Simulation summary

BaMn2FeSi2O9 in C2; HSE06; largest unsigned sphere-projected magnetic moment among manganese sites: 4.27 μB; largest unsigned sphere-projected magnetic moment among iron sites: 3.89 μB; largest unsigned sphere-projected magnetic moment among oxygen sites: 0.17 μB
Mn2Ge3O8 in C2/m; HSE06; largest unsigned sphere-projected magnetic moment among manganese sites: 4.21 μB